Calculated properties

Crystal, Symmetry, Method, Bulk modulus B [GPa]
monoclinic K3PuO4(OH)2·2H2O, P21/c, DFT-r2SCAN, 34
monoclinic P2H, C2/m, r²SCAN+rVV10, 22
monoclinic Al8ZnRh2, C2/m, DFT-r2SCAN, 124
monoclinic GaAuSe2, Cc, r²SCAN+rVV10, 35
tetragonal AlAgSiSe4, I-4, r²SCAN+rVV10, 41
hexagonal ordered W0.5Mo0.5Co3, P-6m2, DFT-r2SCAN, 243
monoclinic Rh2SrSb2, C2/m, DFT-r2SCAN, 75
orthorhombic GaAuAg4, Amm2, DFT-r2SCAN, 107
monoclinic VLi2F5, C2/c, r²SCAN+U, 60
orthorhombic PtAgSbS3, P212121, DFT-r2SCAN, 30
orthorhombic GaLi3SiO5, Pna21, DFT-r2SCAN, 89
triclinic Cu2AgCl6, P-1, r²SCAN+rVV10, 24
orthorhombic RbC2N2I3, Pmmn, r²SCAN+rVV10, 11
triclinic Hf7N8, P-1, DFT-r2SCAN, 250
delafossite-type CuNdO2, -, DFT-r2SCAN, 117
tetragonal ordered CaIn0.5Ga0.5, P4/mmm, DFT-r2SCAN, 40
rhombohedral VZr3Se6, R-3, DFT-r2SCAN, 59
orthorhombic IrNi2, Immm, DFT-r2SCAN, 251
monoclinic Au6AgCu2, C2/m, DFT-r2SCAN, 147
hexagonal ZnAuBa, P63/mmc, DFT-r2SCAN, 44
Sb2O5, C2/c, DFT-r2SCAN, 151
orthorhombic V3CaO7, Pnma, r²SCAN+U, 59
monoclinic Au2Pd3Mg2, C2/m, DFT-r2SCAN, 129
tetragonal Ga2Mo5Ti, P-4m2, DFT-r2SCAN, 222